Within SG4, the (100) surface plane of Cu5Mg (#12) (15.5 Å thin film) is found to have a work function of 4.31 eV.
A (110) film of AlLa2Si (roughly 10 angstroms thick, using the ordered phase's crystallographic axes, outermost lanthanum atoms replaced by yttrium) was studied in AM05, where its work function equals 2.52 eV.